Computed values

Crystal	Space group	Functional	Remark	Result
U4Tc7Ge6 (2 1 1) surface	Im-3m, no. 229	RPBE	on (211), next to Tc and U	barrier to splitting adsorbed N2 in RPBE 0.73 eV; transition-state energy for splitting N2 in RPBE 0.11 eV; energy of N2's fragments side by side in RPBE -1.51 eV
Mg2ZnBeTe4	Pm, no. 6	r2SCAN+rVV10	-	volume 27.2 Å³ per atom
MnPdGe (2 3 1) surface	Ima2, no. 46	DFT-r2SCAN	-	surface energy 1.07 J/m²
CsSc3S5 (1 0 0) surface	C2/m, no. 12	r2SCAN+rVV10	-	surface energy 0.61 J/m²
copper indium telluride (1 0 1) surface	P41212, no. 92	r2SCAN+rVV10	may be polar	surface energy 0.44 J/m²
scandium oxyiodide	Pmmn, no. 59	DFT-HSE06	-	theoretical band gap 3.11 eV
RbPtCu5AlAs2	P3m1, no. 156	DFT-r2SCAN	-	formation energy -0.31 eV per atom
beta-osmium tetraphosphide	P-1, no. 2	DFT-r2SCAN	-	net magnetic moment 0.00 μB per atom
LuB2C2	Pbam	DFT-PBEsol	-	net magnetic moment 0.00 μB per atom
Cs2Rh2PtGe3	Cmcm, no. 63	DFT-PBEsol	-	formation energy -0.36 eV per atom
K2GdBr5	Pnma, no. 62	DFT-r2SCAN	-	density 4.15 g/cm³; energy above competing phases -37 meV/atom; cohesive energy 3.65 eV/atom
CsZnAlTe3	P2221, no. 17	HSE06+D3	-	theoretical band gap 2.22 eV
Sr3Ga3Ge2SbO14	P321, no. 150	DFT-r2SCAN	-	net magnetic moment 0.00 μB per atom
Y2AsO2	P42/mnm, no. 136	DFT-r2SCAN	-	formation energy -2.97 eV per atom
Sc5Pt3 (0001) surface	P63/mcm, no. 193	DFT-r2SCAN	on (0001), C next to Sc, H to Pt and Sc	barrier to splitting gaseous CH4 in r2SCAN 0.52 eV; barrier to splitting adsorbed CH4 in r2SCAN 0.77 eV; transition-state energy for splitting CH4 in r2SCAN 0.52 eV
trigonal hafnium molybdate	P-3m1, no. 164	DFT-HSE06	-	volume 17.6 Å³ per atom